Computed values

Mn$_{3}$Te$_{8}$ in #148 by HSE => calculated bandgap 0.0 eV
LiTlSnSe2 in C2/m by HSE => calculated bandgap 0.9 eV
LaCu$_{7}$O$_{12}$ in #204 by HSE => calculated bandgap 1.8 eV
Cs$_{3}$Pb$_{2}$F$_{7}$ in #139 by HSE => calculated bandgap 4.2 eV
La4Bi2N2Se in C2/m by HSE => calculated bandgap 0.0 eV
La$_{2}$Pt$_{3}$GeSi$_{4}$ in #115 by r²SCAN => calculated bandgap 0.0 eV
Cs$_{2}$SrThO$_{4}$ in #10 by HSE => calculated bandgap 3.7 eV
MgCd$_{4}$O$_{5}$ in #139 by r²SCAN => calculated bandgap 0.4 eV
BaAg$_{2}$SiO$_{4}$ in #23 by HSE => calculated bandgap 2.0 eV
Ce$_{4}$B$_{4}$At$_{5}$ in #12 by HSE => calculated bandgap 0.2 eV
CaGd2S2F4 in I4/mmm by HSE => calculated bandgap 2.6 eV
sodium yttrium borohydride in #20 by HSE => calculated bandgap 7.2 eV
MgCdSe2 in Cm by HSE => calculated bandgap 2.5 eV
ZnCrP$_{2}$O$_{7}$ in #14 by HSE => calculated bandgap 3.8 eV
Cu$_{3}$Fe(PO$_{4}$)$_{4}$ in #6 by HSE => calculated bandgap 1.2 eV
sarcopside-type magnesium phosphate by HSE => calculated bandgap 7.3 eV
CsAg$_{2}$YBr$_{6}$ in #146 by HSE => calculated bandgap 3.2 eV
NiPtPoO$_{6}$ in #102 by HSE => calculated bandgap 0.7 eV
Zn$_{3}$(OH)$_{2}$F$_{4}$ in #58 by HSE => calculated bandgap 5.4 eV
RbTlZrTe$_{3}$ in #11 by r2SCAN+rVV10 => calculated bandgap 0.5 eV
CaMnCuAs2 in I-4m2 by r²SCAN => calculated bandgap 0.0 eV
PbEuTe$_{2}$ in #123 by HSE => calculated bandgap 1.3 eV
Cd$_{2}$RhNpO$_{8}$ in #65 by r²SCAN => calculated bandgap 0.3 eV
BaCeAgS3 in Cmcm by HSE => calculated bandgap 2.7 eV
BaHfSe$_{2}$S in #123 by HSE => calculated bandgap 1.0 eV
RbK4Np3O12 in Im-3m by HSE => calculated bandgap 2.9 eV
TlSO2Br in Pmmn by HSE => calculated bandgap 2.6 eV
C12H8AgN2O4 in P21/c by HSE => calculated bandgap 2.3 eV
Co$_{3}$Ni$_{12}$Ga in #123 by HSE => calculated bandgap 0.0 eV
NaLaMgH6 in P3 by HSE => calculated bandgap 4.1 eV
lanthanum yttrium oxide in #73 by GW (G₀W₀@r2SCAN) => calculated bandgap 5.7 eV
TaAu$_{5}$ in #12 by r²SCAN => calculated bandgap 0.0 eV